Simulation summary

We ran r2SCAN meta-GGA on monoclinic In2O6PbRb2 (C2/m) and found that its first-neighbor distance r(Pb–O) is 2.20 Å, its first-neighbor distance r(In–O) is 2.21 Å and its first-neighbor distance r(Rb–O) is 2.88 Å.

When Rb6PuO6 (R-3) is calculated with r2SCAN meta-GGA, the first-neighbor distance r(Pu–O) is 2.10 Å and the first-neighbor distance r(Rb–O) is 2.73 Å.

When monoclinic CsAlVO(PO4)2·H2O (P2_1/c) is calculated with r2SCAN+U, the first-neighbor distance r(H–O) is 0.96 Å, the first-neighbor distance r(P–O) is 1.51 Å, the first-neighbor distance r(V–O) is 1.59 Å, the first-neighbor distance r(Al–O) is 1.72 Å and the first-neighbor distance r(Cs–O) is 3.13 Å.

When ludwigite-type BCu2FeO5 is calculated with r2SCAN+U, the first-neighbor distance r(B–O) is 1.37 Å, the first-neighbor distance r(Cu–O) is 1.93 Å and the first-neighbor distance r(Fe–O) is 2.01 Å.

When Rb4TlCu3F12 (Im-3m) is calculated with r2SCAN+U, the first-neighbor distance r(Cu–F) is 1.90 Å, the first-neighbor distance r(Tl–F) is 2.32 Å and the first-neighbor distance r(Rb–F) is 2.99 Å.

We ran r2SCAN meta-GGA on Ca3Hf3WN8 (R-3m) and found that its first-neighbor distance r(W–N) is 2.06 Å, its first-neighbor distance r(Hf–N) is 2.20 Å and its first-neighbor distance r(Ca–N) is 2.46 Å.

We ran r2SCAN meta-GGA on tetragonal CmIr3P (I4mm) and found that its first-neighbor distance r(Ir–P) is 2.23 Å and its shortest Cm–Ir bond length is 2.95 Å.

When tetragonal AsBaGaIr2 (I4mm) is calculated with r2SCAN meta-GGA, the first-neighbor distance r(Ir–As) is 2.43 Å, the first-neighbor distance r(Ir–Ga) is 2.47 Å and the first-neighbor distance r(Ba–As) is 3.41 Å.

When monoclinic HO4SeTl (P2_1/m) is calculated with r2SCAN meta-GGA, the first-neighbor distance r(H–O) is 1.21 Å, the first-neighbor distance r(Se–O) is 1.61 Å and the first-neighbor distance r(Tl–O) is 2.78 Å.

When hexagonal CoMg14Sb (P-6m2) is calculated with r2SCAN meta-GGA, the first-neighbor distance r(Mg–Co) is 2.98 Å, the Mg–Mg nearest-neighbor distance is 3.02 Å and the first-neighbor distance r(Mg–Sb) is 3.13 Å.

When tetragonal Cu2S2Sr (I4/mmm) is calculated with r2SCAN meta-GGA, the first-neighbor distance r(Cu–S) is 2.39 Å and the first-neighbor distance r(Sr–S) is 3.14 Å.

We ran r2SCAN meta-GGA on tetragonal Ca2MgPt4Sb3 (P-4m2) and found that its first-neighbor distance r(Pt–Sb) is 2.57 Å, its first-neighbor distance r(Mg–Pt) is 2.66 Å and its first-neighbor distance r(Ca–Sb) is 3.37 Å.